First-principles data

## Mg$_{4}$MnS$_{5}$ [I$\bar{4}$]
HSE06, on the structure from r2SCAN+rVV10, of the electrons alone, at long wavelengths results
birefringence: 0.001
refractive index: 1.986

## Y2ZrO5 [Cmcm]
r2SCAN, of the electrons alone, at long wavelengths results
birefringence: 0.048
refractive index: 1.908